Formula  Symmetry  Case  Theory  Formation energy [eV]
K8Sr8PbSn7HCl38F  P1, No. 1  neutral Va_Sn center, in the tin-rich limit  DFT (r2SCAN)  -0.14